α-cristobalite SiO2(101) surface with 4.9 single silanol groups per nm², C atom (in C9H23HfN2O; bonded to 3 H and N; 3.0 Å above the adsorbate-free surface's top heavy atom) of the adsorbed product of the step O-Hf(NEtMe)3* + iPrOH → O-Hf(NEtMe)2(OiPr)* + HNEtMe (earlier: Hf(NEtMe)4 binds at O-H and loses NEtMe as HNEtMe), at a coverage of 0.61/nm²
functional: r²SCAN+rVV10
remark: the product may have lower forms
shortest bond length C-H: 1.09 Å
longest bond length C-H: 1.10 Å
bond length C-N: 1.45 Å

pristine Ru(0001), C atom (bonded to 3 H and N; C-N 1.44 Å; one of 4 alike) of intact adsorbed Sn(NMe2)4, at a coverage of 0.99/nm²
functional: r²SCAN+rVV10
remark: partly dissociated, with a bond stretched by over 18%; at best metastable, as a reacted form is lower
shortest bond length C-H: 1.09 Å
longest bond length C-H: 1.11 Å
height above the adsorbate-free surface's top heavy atom: 3.5 Å

pristine Mo(110), C atom (in CH3; bonded to 3 H, and to 3 Mo of the surface) of reacted AlHMe2 (split into CH3Al (on Mo), H (on Mo) and CH3 (on Mo)), at a coverage of 0.89/nm²
functional: r²SCAN+rVV10
remark: other products may be lower
shortest bond length C-H: 1.11 Å
longest bond length C-H: 1.12 Å
shortest bond length C-Mo (to the surface): 2.29 Å
longest bond length C-Mo (to the surface): 2.43 Å
height above the adsorbate-free surface's top heavy atom: 1.8 Å